Calculated properties

Ti5Si3 [P6_3/mcm], diffusion of interstitial H, at the highest saddle for diffusion in three dimensions, H next to 2 Si and 4 Ti by r²SCAN (remark: rough, from a coarse k-mesh) → relaxation volume 1.9 Å³
Mo2C [Pbcn], S_{i}, another low site, S takes a site of C and pushes that atom out, S next to 6 Mo and 1 C, host C displaced off the lattice sites, 0.47 Å from the nearest ideal C site by r²SCAN (remark: rough, from a coarse k-mesh) → relaxation volume 15.1 Å³
Ni2Si [Pnma], Cl_{i}, most stable site, Cl next to 4 Ni and 2 Si by r²SCAN (remark: rough, from a coarse k-mesh) → relaxation volume 22.8 Å³
ZnO, H_{i}-Sn_{Zn} associate, in its lowest form at each charge by r²SCAN (remark: not checked against measurements) → relaxation volume (charge +1, Fermi level at the valence band top) 15.0 Å³, relaxation volume (charge +1, Fermi level at the conduction band bottom) 16.6 Å³, slope of the formation energy with tensile biaxial strain in the (001) plane (charge +1, Fermi level at the valence band top) -176 meV/%, slope of the formation energy with tensile strain under uniaxial stress along [100] (charge +1, Fermi level at the valence band top, minimum over orientations) -61 meV/%, slope of the formation energy with tensile strain under uniaxial stress along [100] (charge +1, Fermi level at the valence band top, maximum over orientations) -17 meV/%
monoclinic HfO2 [P21/c], N on O's site next to Sr on Hf's site, in its lowest form at each charge by r²SCAN (remark: not checked against measurements) → relaxation volume (charge +3, Fermi level at the valence band top) 13.4 Å³, relaxation volume (charge +3, Fermi level at the conduction band bottom) 16.0 Å³, slope of the formation energy with tensile biaxial strain in the (001) plane (charge +3, Fermi level at the valence band top) -245 meV/%, slope of the formation energy with tensile strain under uniaxial stress along [100] (charge +3, Fermi level at the valence band top) -38 meV/%
α-Al2O3 [R-3c], Ca on Al's site next to F on O's site, in its lowest form at each charge by DD-r2SCAN (remark: not checked against measurements) → relaxation volume (charge 0) 12.4 Å³, slope of the formation energy with tensile biaxial strain in the (001) plane (charge 0) -408 meV/%, slope of the formation energy with tensile strain under uniaxial stress along [100] (charge 0, minimum over orientations) -162 meV/%, slope of the formation energy with tensile strain under uniaxial stress along [100] (charge 0, maximum over orientations) -118 meV/%
BN [F-43m], Va_{B}-Y_{B} associate, in the lowest form on its migration path by r²SCAN (remark: not checked against measurements) → relaxation volume (charge -3, Fermi level at the valence band top) 20.7 Å³, relaxation volume (charge -3, Fermi level at the conduction band bottom) 19.1 Å³
monoclinic ZrO2 [P2_1/c], O_{i}-Ti_{Zr} associate, in its lowest form at each charge by HSE06 (remark: not checked against measurements) → relaxation volume (charge 0) 1.3 Å³, slope of the formation energy with tensile biaxial strain in the (001) plane (charge 0) 120 meV/%, slope of the formation energy with tensile strain under uniaxial stress along [100] (charge 0) -14 meV/%
ZrB2 [P6/mmm], one O atom captured by the Zr monovacancy, O next to 2 B by r²SCAN (remark: rough, from a coarse k-mesh) → relaxation volume 1.2 Å³
cassiterite (SnO2), Au_{i}, in the lowest form on its migration path by PBEsol (remark: not checked against measurements) → relaxation volume (charge +1, Fermi level at the valence band top) 17.4 Å³, relaxation volume (charge +1, Fermi level at the conduction band bottom) 26.0 Å³
β-Ga2O3, Ti_{Ga}-Li_{Ga} associate, in its lowest form at each charge by r²SCAN (remark: not checked against measurements) → relaxation volume (charge +1, Fermi level at the valence band top) 4.3 Å³, relaxation volume (charge +1, Fermi level at the conduction band bottom) 11.5 Å³
Ta2N [P-31m], interstitial S, another low site, S next to 6 Ta and 1 N, host N displaced off the lattice sites, 2.07 Å from the nearest ideal Ta site by r²SCAN (remark: rough, from a coarse k-mesh) → relaxation volume 13.3 Å³